Q: What does PBE0 give for rutile ZnF2 (space group P42/mnm)?
A: The high-frequency relative permittivity is 2.29.